Calculated properties

## Sn (Fmmm)
optB88-vdW results
electronic density of states near the Fermi level (within about 0.4 eV): 0.568 states/eV per atom

## ZnBa (Pm-3m)
HSE06 results
electronic density of states near the Fermi level (within about 0.4 eV): 0.714 states/eV per atom